Simulation summary

NaBi₃O₄At₂ [#38] was studied in r2SCAN, where its formation energy per atom equals -1.23 eV/atom.
La₄CoZn [#2] was studied in r2SCAN, where its formation energy per atom equals -0.10 eV/atom.
Within r2SCAN, SrCa2Al6 [P6/mmm] is found to have an unscreened Drude plasma frequency ħω_p of 5.24 eV, a minimum unscreened ħω_p over polarizations of 4.25 eV, a first (lowest) plasmon energy of 12.69 eV, a plasmonic figure of merit −ε′/ε″ at 633 nm of 0.23, an α_s (opaque sample) of 40 % and a daylight transmission at 10 nm thickness of 26 %.
Within r2SCAN, CrNi₅Pd₂ [#139] is found to have a Pd quadrupolar coupling magnitude of 8.99 MHz and a highest ν_NQR(Pd) of 2.70 MHz.
C₆H₈N₂O₂S [#2] was studied in r2SCAN+rVV10, where its energy offset between the first and second valence bands equals 0.01 eV.
Ba3WO6 [P-1] was studied in r2SCAN, where its band-gap shift per unit pressure equals 11.5 meV/GPa, its theoretical V(dE_g/dV) equals -0.94 eV, its theoretical change in the smallest direct energy gap per unit volumetric strain equals -1.55 eV and its inverse volume compressibility equals 81.4 GPa.
Within r2SCAN+rVV10, CsLiPuS₃ [#11] is found to have a formation energy relative to the convex hull of 6 meV atom⁻¹, a cohesive energy of 4.27 eV/atom, a mass per unit volume of 4.77 g/cm3 and a ΔH_f (incl. SOC) of -1.724 eV/atom.
La₄RhZn [#216] was studied in r2SCAN, where its imaginary dielectric function ε_2 (interband only) at 3 eV equals 10 and its imaginary dielectric function ε_2 (interband only) at 5 eV equals 5.6.
Within r2SCAN+rVV10, SnBi3 [Pmmn] is found to have an average Bader volume of Sn of 30.3 Å3 and an average Bader volume of Bi of 34.5 Å3.
Within r2SCAN, InGa2SnS6 [C2/c] is found to have an indium electric field gradient (V_zz) of -8.58 ×10²¹ V/m², an asymmetry parameter η of the In EFG tensor of 0.23, an In quadrupolar coupling magnitude of 160 MHz, a highest ν_NQR(In) of 26.6 MHz, a gallium electric field gradient (V_zz) of -1.88 ×10²¹ V/m² and an asymmetry parameter η of the Ga EFG tensor of 0.98.
InGa3O6 [P-1] was studied in r2SCAN, where its m_h* (17° from c*) equals 2.4 m0, its hole effective mass m_h* at 13° from the b* axis equals 10 m0 and its hole effective mass m_h* at 13° from [100] equals 16 m0.
Rb3UPu3S8 [R-3m] was studied in r2SCAN+rVV10, where its total magnetic moment per atom equals 1.13 μ_B/atom.
ScMn₂Sn₂ [#139] was studied in r2SCAN, where its Mn quadrupolar coupling magnitude equals 3.42 MHz, its highest ν_NQR(Mn) equals 1.03 MHz, its tin electric field gradient (V_zz) equals 8.05 ×10²¹ V/m² and its asymmetry parameter η of the Sn EFG tensor equals 0.00.
Y₂Pt₃CuAl₄ [#115] was studied in r2SCAN, where its minimum platinum–aluminum bond distance d_min equals 2.45 Å, its minimum copper–aluminum bond distance d_min equals 2.46 Å and its minimum yttrium–platinum bond distance d_min equals 3.19 Å.
strontium iron niobate [#123] was studied in r2SCAN+U, where its mean net atomic charge of Sr from Bader analysis equals 1.64 e, its mean net atomic charge of Fe from Bader analysis equals 1.93 e, its mean net atomic charge of Nb from Bader analysis equals 2.84 e and its mean net atomic charge of O from Bader analysis equals -1.34 e.
Within r2SCAN+rVV10, CuPd₂Te₆ [#162] is found to have an unscreened Drude plasma frequency ħω_p of 5.26 eV, a first (lowest) plasmon energy of 17.85 eV, a plasmonic figure of merit −ε′/ε″ at 633 nm of 1.3, an α_s (opaque sample) of 22 %, a daylight transmission at 10 nm thickness of 23 % and an energy width ΔE of the hyperbolic window of 0.00 eV.
Cu2InGa2 [P63/mmc] was studied in r2SCAN, where its Re(ε) at 633 nm equals -20 and its optical dielectric constant (imaginary part, 633 nm) equals 29.
Within r2SCAN, SrIrPdAl₂ [#129] is found to have a shear modulus of elasticity of 26.1 GPa, a tensile modulus of 72.4 GPa, a Poisson's ratio σ of 0.38, a mass per unit volume of 7.54 g/cm3, an inverse volume compressibility of 104 GPa and a universal anisotropy index A^U of 1.1.
InNpO4(OH)2 [P-1] was studied in r2SCAN+SOC, where its magnitude of the valence-band spin splitting equals 0.00 meV, its linear-in-k valence-band spin-splitting parameter equals 0.00 eV Å, its spin-orbit-induced spin splitting in the conduction band equals 0.00 meV and its spin-splitting coefficient α for conduction electrons equals 0.00 eV Å.
YMoN₃ [#11] was studied in r2SCAN, where its yttrium electric field gradient (V_zz) equals 12.7 ×10²¹ V/m², its asymmetry parameter η of the Y EFG tensor equals 0.08, its molybdenum electric field gradient (V_zz) equals 11.1 ×10²¹ V/m², its asymmetry parameter η of the Mo EFG tensor equals 0.28, its Mo quadrupolar coupling magnitude equals 5.92 MHz and its highest ν_NQR(Mo) equals 1.75 MHz.
Within r2SCAN+rVV10, Cs₂PaUS₆ [#225] is found to have an average Bader volume of Cs of 34.8 Å3, an average Bader volume of Pa of 18.7 Å3, an average Bader volume of U of 18.4 Å3 and an average Bader volume of S of 30.3 Å3.
K₃AlO₃ [#12] was studied in r2SCAN, where its energy offset between the first and second valence bands equals 0.01 eV.
Ba₃OSe₂ [#15] was studied in r2SCAN+rVV10, where its electron mass in a direction 13° away from the perpendicular to the b–c plane equals 0.73 m0, its conduction-band effective mass at 13° from the c axis equals 1.9 m0 and its m_e* along b equals 4.6 m0.
Within r2SCAN+rVV10, Y6SnGe2Se3 [C2/m] is found to have a 4s-projected electron count per Ge site in the occupied bands of 1.4, an occupied Ge 4s band centre relative to E_F of -7.91 eV, a 4p-projected electron count per Ge site in the occupied bands of 3.3, an occupied Ge 4p band centre relative to E_F of -1.47 eV, a 4p-projected electron count per Se site in the occupied bands of 4.7 and an occupied Se 4p band centre relative to E_F of -4.18 eV.